Computed values

We ran PBEsol on the tetragonal iridium nickel oxide Ir<sub>2</sub>NiO<sub>6</sub> (001) surface (P4<sub>2</sub>/mnm, #136) (13.9 Å film) and found that its net moment is 0.3 μB per atom.

We ran HSE06 on the tetragonal tantalum niobium tungsten carbide Ta<sub>2</sub>NbWC<sub>4</sub> (110) surface (P4mm, #99) (11.1 Å film) and found that its work function is 3.8 eV.

When the neutral Sc vacancy (V<sub>Sc</sub>) (site 2 of 2) in rhombohedral scandium lead zirconium oxide Sc<sub>2</sub>PbZrO<sub>6</sub> (R3, #146) (70-atom cell, from the pure elements) is calculated with SevenNet-l3i5 (machine-learned potential) (remark: doubtful), the defect formation energy is 8.2 eV.

When the orthorhombic Cu-Zn-Ga compound Cu<sub>7</sub>Zn<sub>2</sub>Ga<sub>2</sub> (010) surface (Imm2, #44) (10.8 Å film) is calculated with PBEsol, the work function is 4.4 eV.

When monoclinic C<sub>2</sub>Ge<sub>3</sub>Si<sub>8</sub>Sn<sub>3</sub> (C2, #5) is calculated with HSE06, the density of states within about 0.4 eV of the Fermi level is 0.058 states/eV per atom.

We ran HSE06 on the rhombohedral hexalithium uranate (10-11) surface (R-3m, #166) (10.3 Å film) and found that its theoretical band gap is 4.1 eV.

We ran HSE06 on orthorhombic Al<sub>2</sub>B<sub>3</sub>In<sub>3</sub>P<sub>8</sub> (P222, #16) and found that its theoretical band gap is 1.2 eV.

When a neutral C interstitial in ZrCoC (P-62m) (27-atom cell, from the pure elements) is calculated with PET-OMat-S (machine-learned potential), the defect formation energy is 0.3 eV.